First-principles data

- AlGa₃SSeTe₂ (Cm, no. 8): DFT (LDA) (remark: doubtful: it includes the strain energy of another functional's geometry) formation energy referenced to the P3m1 phases of AlGa₃Te₃Se and AlGa₃S₃Se 20.96 meV atom⁻¹